DFT results

Crystal, Space group, Case, Method, Result
HfSn2PtSe8, P3m1, "Ga substituting for Sn (site 1 of 2), 1 in 6", r2SCAN+D3(BJ), energy of substitution 0.61 eV
MnRh5In4, P4/mmm, "(110) surface, 8.9 Å film", GGA-PBEsol, mean distance to the closest neighbouring atom 2.656 Å; slab thickness between the outermost nuclei 7.136 Å; minimum atomic pair distance r_min 2.502 Å